hydroxylated monoclinic HfO2(-111), with 2.3 terminal OH, 2.3 bridging OH and 2.3 H2O per nm², surface O atom (bonded to H and 2 Hf; 0.6 Å below the adsorbate-free surface's top heavy atom) beside the adsorbed product of the step O-H* + Zr(NMe2)4 → O-Zr(NMe2)3* + HNMe2, coverage 0.76 per nm² by HSE06 ΔSCF on r2SCAN+rVV10 geometries (remark: its lab check passed, but had no case like this; the product may have lower forms) -> EB(O 1s) (adsorbate-free surface E_vac = 0, calibrated to one experimental line) 535.82 eV, EB(O 1s) − EB(substrate O 1s) 1.10 eV
SiO2(0001) (α-quartz, 9.7 geminal silanols/nm²), surface O atom (bonded to H and Si, and to In of the adsorbate; donating an H bond to O; 0.2 Å below the adsorbate-free surface's top heavy atom) beside the adsorbed product of the step O-H* + InMe3 → O-InMe2* + CH4, coverage = 0.70/nm2 by PBEsol ΔSCF on r2SCAN+rVV10 geometries (remark: its lab check passed, but had no case like this; the product may have lower forms) -> EB(O 1s) (adsorbate-free surface E_vac = 0, calibrated to one experimental line) 538.55 eV, EB(O 1s) − EB(substrate O 1s) 0.57 eV